Ti at the W Σ3 (111) symmetric tilt GB with [1-10] tilt axis (bcc), on the W site under the strongest compression, 1 solute/0.70 nm² by DFT-r2SCAN (remark: this method missed its lab check) -> solute binding energy relative to a substitutional site in bulk W, negative if bound 0.65 eV